[r²SCAN ΔSCF on r²SCAN+rVV10 geometries] amorphous InGaZnO4 surface at a coverage of 6.9 OH per nm², surface Ga atom (bonded to 3 O, and to O of the adsorbate; 1.0 Å below the adsorbate-free surface's top heavy atom) beside adsorbed atomic O, coverage 0.86 × 10¹⁴ cm⁻² (remark: its lab check passed, but had no case like this; one small patch, and a learned potential made the glass; the surface is metastable, as it has a lower form; its calibration, in a metal, may not carry over; a bond of the surface opens): Ga 2p3/2 BE (vs. E_vac of the adsorbate-free surface, one-point calibration to experiment) = 1122.14 eV